Simulation summary

We ran rSCAN on the (001) surface of K2MnF4 [I4/mmm] (19.7 Å film) and found that its VBM depth below vacuum is 2.35 eV. We ran HSE06@PBE on a (11-20)-oriented slab of indium nitride (InN) (about 7 Å thick, with Ga for the outermost In) and found that its VBM depth below vacuum is 6.53 eV. We ran revPBE+D3(BJ) on the (010) surface of SnGeSi [Cm] (6.2 Å film, hydrogen-capped) and found that its VBM depth below vacuum is 4.75 eV. When the (11-20) face of rhombohedral Al1 B1 N2 [R3m] (4.3 Å film) is calculated with DFT (PBE), the VBM depth below vacuum is 4.79 eV. Experiment gives SnO2 (P42/mnm) an ionisation energy of 7.9 eV (valence band maximum relative to vacuum). When the (0001) face of trigonal tin oxide (SnO2) [P3221] (8.4 Å film) is calculated with r2SCAN meta-GGA, the VBM depth below vacuum is 7.71 eV. We ran DFT (PBE) on the (111) face of cubic cesium titanium chloride (Cs2TiCl6) [Fm-3m] (17.6 Å film) and found that its VBM depth below vacuum is 6.59 eV. We ran DFT (PBE) on the (11-20) face of rhombohedral Al1 Ga1 P1 Sb1 [R3m] (6.2 Å film) and found that its VBM depth below vacuum is 4.86 eV. When the (010) face of orthorhombic ordered Cd0.5Zn0.5O [Pmc21] (12.1 Å film) is calculated with DFT (PBE), the VBM depth below vacuum is 5.52 eV. We ran PBE+D3(BJ) on a 2D sheet of rhombohedral Cd1 Cl6 Ge1 [R3] (1 layer) and found that its VBM depth below vacuum is 7.71 eV. We ran DFT (PBE) on a 2D sheet of Bi1 Ge1 Sb1 Te4 and found that its VBM depth below vacuum is 5.09 eV. We ran RPBE on a sheet of α-PbO [P4/nmm] (3 layers) and found that its VBM depth below vacuum is 4.05 eV. We ran r2SCAN meta-GGA on the (010) surface of Cd3ZnTe4 [Cm] (9.0 Å film) and found that its VBM depth below vacuum is 5.62 eV. When the (11-20) face of trigonal Cd2 Hg1 Se1 Te2 [P3m1] (6.8 Å film) is calculated with DFT-LDA, the VBM depth below vacuum is 5.46 eV. We ran r2SCAN meta-GGA on a sheet of PbSe and found that its VBM depth below vacuum is 4.52 eV. In experiments on Cs2SnI6 (Fm-3m), the ionisation energy is 5.92 eV (approximate value, X-ray photoelectron spectroscopy). When the (111) face of vacancy-ordered double perovskite Cs2SnI6 (6.7 Å film) is calculated with DFT (PBE), the VBM depth below vacuum is 5.69 eV. When the (010) face of monoclinic tantalum niobium oxide (TaNbO5) [P21/m] (3.8 Å film) is calculated with DFT (PBEsol), the VBM depth below vacuum is 6.77 eV. When a sheet of Al2InGaTeSe3 [Cm] (1 layer) is calculated with optB88-vdW (remark: doubtful), the VBM depth below vacuum is 6.03 eV. When the (11-20) face of rhombohedral ordered Ga0.4Al0.6As [R3m] (4.1 Å film) is calculated with DFT (PBE), the VBM depth below vacuum is 5.45 eV. We ran r²SCAN+D3(BJ) on the (010) face of monoclinic Al3 As3 Ga1 In2 P3 [Cm] (18.2 Å film) and found that its VBM depth below vacuum is 5.49 eV. We ran PBE+D3 on the (11-20) face of trigonal As1 In3 P2 [P3m1] (4.2 Å film) and found that its VBM depth below vacuum is 5.25 eV. When the (110) face of cubic Ca1 O4 S1 [F-43m] (6.0 Å film) is calculated with PBEsol+D3(BJ), the VBM depth below vacuum is 7.47 eV. We ran DFT (PBEsol) on Ge substituting for P in a sheet of P (1 in 32) and found that its VBM depth below vacuum is 5.71 eV. When the (111) face of diamond cubic Si (6.3 Å film, hydrogen-capped) is calculated with r2SCAN meta-GGA, the VBM depth below vacuum is 5.06 eV. We ran DFT (PBE) on the (110) surface of MgZnO2 [P4/mmm] (6.4 Å film) and found that its VBM depth below vacuum is 4.58 eV.